Calculated properties

Within r2SCAN, Cu at the Ir(111)/TaN(0001) coincidence interface with N-terminated WC-type TaN (one solute per 1.02 nm² of interface, lattice-matched at 16:13 surface cells with a 13.9° twist, mismatch strain of 2.7% and 2.7% taken up by TaN) (remark: not checked against measurements; an idealized interface, with no sites tried inside the TaN; the fracture surfaces are metastable) is found to have a free-surface segregation energy from a substitutional site in bulk Ir (negative if bound) (solute on the Ir fracture surface) of -2.01 eV.
A B atom (bonded to 3 F, and to O of the surface) of intact adsorbed BF3 on hydroxylated m-HfO2(001) slab with 7.6 bridge-bonded OH per nm² of surface (adsorbed at a surface density of 0.95 × 10¹⁴ per cm²) was studied in HSE06 ΔSCF on r²SCAN+rVV10 geometries (remark: not checked against measurements), where its core-level B 1s binding-energy shift (relative to B bonded to 3 F in gaseous BF3) equals -3.66 eV.